First-principles data

We ran GGA-PBEsol on orthorhombic ordered ZnSe0.25S0.25Te0.5 in Ama2 and found that its average volume per atom is 24.2 A^3/atom.

When Rb2TlLuCl6 in P4/mmm is calculated with rev-vdW-DF2, the calculated E_gap is 0.27 eV.

We ran r2SCAN+rVV10 on rhombohedral manganese tribromide in R-3 (spins alternating (10-10) planes) and found that its magnetization M is 0.00 μB per atom.

We ran HSE06+BSE on magnesium aluminate spinel (-1.5% uniaxial strain along [111]) and found that its optical reflectivity at a wavelength of 589 nm is 7.767 % and its refractive index at 589 nm is 1.773. Experimentally, unstrained MgAl2O4 (spinel, Fd-3m) has a refractive index of 1.719 (ceramic, at 546 nm).

We ran r²SCAN on tetragonal PbFe5 in P4/mmm (spins ferromagnetic) and found that its electronic density of states near the Fermi level (within about 0.4 eV) is 0.681 states/eV per atom, its spin polarization ratio near the Fermi energy is -55.29 % and its maximum spin magnetic moment on a single atom is 2.870 μB.

We ran N12 on cubic Ir2TaMg in Fm-3m and found that its electronic density of states near the Fermi level (within about 0.2 eV) is 0.904 states/eV per atom and its ⟨v_F⟩ is 3.110 10⁵ m/s.

We ran GGA-PBEsol on FePtPdCu in I-4m2 and found that its ΔH_f is -0.16 eV/atom.

When orthorhombic GaCe in Cmcm is calculated with PBEsol+D3(BJ), the electronic density of states near the Fermi level (within about 0.2 eV) is 2.999 states/eV per atom, the ⟨v_F⟩ is 0.890 10⁵ m/s, the spin polarization ratio near the Fermi energy is 63.23 % and the maximum spin magnetic moment on a single atom is 0.613 μB.

We ran HSE on monoclinic InAu5 in P2/m and found that its electronic density of states near the Fermi level (within about 0.2 eV) is 0.239 states/eV per atom.

When tetragonal CoTa4Nb5 in P4/mmm is calculated with SevenNet-l3i5 (machine-learned potential), the Hill shear modulus is 18.75 GPa, the VRH Young's modulus is 54.42 GPa, the c11 is 236.1 GPa, the c12 is 159.3 GPa, the c13 is 159.3 GPa and the c33 is 236.0 GPa.

When monoclinic PbSe3 in P2_1/m is calculated with SevenNet-l3i5 (machine-learned potential) (remark: doubtful: it includes the strain energy of another functional's geometry), the ΔH_f is -0.12 eV/atom.

When rhombohedral Al4RuCo2 in R3m is calculated with HISS (remark: doubtful: the average over energy may be far from the value at the Fermi level itself, and can even change the other way), the electronic density of states near the Fermi level (within about 0.2 eV) is 0.313 states/eV per atom.